With HSEsol, we obtain for BaNi₂Ga₂ intermetallic [I4/mmm, no. 139] a calculated band gap of 0.00 eV.

With HISS+SOC, we obtain for the (001) surface of BaSiF6 [Fm-3m] (12.8 Å film) a calculated band gap of 9.45 eV.

With DFT-PBEsol, we obtain for Fe₇Ni₃ intermetallic [C2/m, no. 12] a calculated band gap of 0.00 eV.

Calculations on a (100) film of Ba2TiSe4 (about 7 Å thick (on the ordered crystal's own axes)) with DFT-HSE06 yield a calculated band gap of 0.37 eV.